B₄O₁₄Sr₅Te [P4/mnc] by diffusion Monte Carlo on cohesion (with LDA's fixed nodes) -> cohesive energy by diffusion Monte Carlo 5.87 eV per atom
α-LiAlO2 [R-3m] by diffusion Monte Carlo on cohesion (with LDA's fixed nodes) -> cohesive energy by diffusion Monte Carlo 5.68 eV per atom
BaFSe [C2/m] by diffusion Monte Carlo on cohesion (with LDA's fixed nodes) -> cohesive energy by diffusion Monte Carlo 4.68 eV per atom
CN₆O [Pnma] by diffusion Monte Carlo on cohesion (with LDA's fixed nodes) -> cohesive energy by diffusion Monte Carlo 4.38 eV per atom
B₂BaSe₆ [Cmce] by diffusion Monte Carlo on cohesion (with LDA's fixed nodes) -> cohesive energy by diffusion Monte Carlo 3.94 eV per atom
BeIn2S4 [I-42m] by diffusion Monte Carlo on cohesion (with LDA's fixed nodes) -> cohesive energy by diffusion Monte Carlo 3.85 eV per atom
K₂S [Fm3̄m] by diffusion Monte Carlo on cohesion (with LDA's fixed nodes) -> cohesive energy by diffusion Monte Carlo 2.86 eV per atom; vs experimental value: cohesive energy = 199.9 kcal/mol (experimental atomization energy per formula unit)
β-Si3N4 [P63/m] by diffusion Monte Carlo on cohesion (with LDA's fixed nodes) -> cohesive energy by diffusion Monte Carlo 6.07 eV per atom; vs experimental value: Si3N4 (hexagonal): cohesive energy = 5.93 eV per atom (atomization energy from thermochemical data at 298 K)
Br₃K₅O₂Rb₂ [I4/mmm] by diffusion Monte Carlo on cohesion (with LDA's fixed nodes) -> cohesive energy by diffusion Monte Carlo 2.91 eV per atom
MgSiAsP [I212121] by diffusion Monte Carlo on cohesion (with LDA's fixed nodes) -> cohesive energy by diffusion Monte Carlo 3.60 eV per atom
O₆ScY₃ [R3̄] by diffusion Monte Carlo on cohesion (with LDA's fixed nodes) -> cohesive energy by diffusion Monte Carlo 7.306 eV per atom
cubic antiperovskite Mg₃NSb by diffusion Monte Carlo on cohesion (with LDA's fixed nodes) -> cohesive energy by diffusion Monte Carlo 3.12 eV per atom
Br₃Ca₃N [P2₁/m] by diffusion Monte Carlo on cohesion (with LDA's fixed nodes) -> cohesive energy by diffusion Monte Carlo 3.99 eV per atom
N₈O₆P₆Sr₃ [P3̄] by diffusion Monte Carlo on cohesion (with LDA's fixed nodes) -> cohesive energy by diffusion Monte Carlo 5.29 eV per atom
BN [P6₃/mmc] by diffusion Monte Carlo on cohesion (with LDA's fixed nodes) -> cohesive energy by diffusion Monte Carlo 6.82 eV per atom; vs experimental value: cohesive energy = 6.6 eV per atom (hexagonal)
Br₂HSc [Immm] by diffusion Monte Carlo on cohesion (with LDA's fixed nodes) -> cohesive energy by diffusion Monte Carlo 3.71 eV per atom